S₂Se₄TeZn₇ (Cm) (+5.4% shear, axes [001] and [010]) was studied in HSE06, where its calculated energy gap equals 1.83 eV.